Simulation summary

formula	space group	system	functional	remark	result	experiment
hexagonal TiMoS4 (titanium molybdenum sulfide)	P-6m2	-	LDA	-	electronic density of states at the Fermi level N(EF) 0.283 states/eV per atom	-
monoclinic ordered Ge0.5Si0.5O2	P21	-1.5% isotropic strain within the (001) plane	HSE06@PBE	-	theoretical direct gap Eg,dir 6.109 eV	-
orthorhombic Na4LiCoO4 (sodium lithium cobalt oxide)	Pmn21	-	PBE+U	-	magnetic moment per atom 0.00 μ_B/atom	-
cubic intermetallic NbCo	Pm-3m	-	PBEsol	-	magnetic moment per atom 0.00 μ_B/atom	-
rhombohedral tungsten monocarbide	R3m	-	rev-vdW-DF2	-	density of electronic states g(E) within roughly 0.2 eV on either side of the Fermi level 0.425 states/eV per atom; average band velocity magnitude at EF 4.461 10⁵ m/s	-
GeC	P3m1	-4.5% biaxial strain in the (0001) plane, other dimensions held	r2SCAN	-	softest optical mode frequency at q = 0 (negative if unstable) 106.3 1/cm	-
rock-salt tantalum(IV) carbide	-	P = 3 GPa	PBEsol	-	compression modulus 359 GPa	TaC (rock salt, Fm-3m) at ambient pressure: bulk modulus = 283 GPa (single crystal, from measured single-crystal elastic constants)
tetragonal ordered Ge0.5Sn0.5O	P4mm	-	rVV10	-	density 5.517 g cm⁻³; mean nearest-neighbour (NN) spacing 2.161 angstrom; a 3.773 angstrom; cell parameter along the c axis 4.722 angstrom; average Ge-site bond length (4 nearest neighbors) 2.133 angstrom	-
1T-hafnium(IV) sulfide	-	-	LDA	-	V/N 20.7 Å³ per atom	-
InGa4P2Sb3	R3m	-	PBE	doubtful	density of electronic states g(E) within roughly 0.2 eV on either side of the Fermi level 0.030 states/eV per atom	-
cubic intermetallic Cu2CoGa	Fm-3m	-	MACE-MPA-0 (machine-learned potential)	-	softest optical mode frequency at q = 0 (negative if unstable) 151.2 1/cm	-
orthorhombic intermetallic CuCo6	Cmcm	-	PBEsol	-	density 9.059 g cm⁻³; mean nearest-neighbour (NN) spacing 2.289 angstrom; a 6.926 angstrom; lattice parameter b 5.661 angstrom; cell parameter along the c axis 7.800 angstrom; average Cu-site bond length (10 nearest neighbors) 2.351 angstrom	-